Calculated properties

ZrCo2Sb2 [No. 164], pressurized to 3 GPa by AM05 → density of electronic states g(E) within roughly 0.2 eV on either side of the Fermi level 0.807 states/eV per atom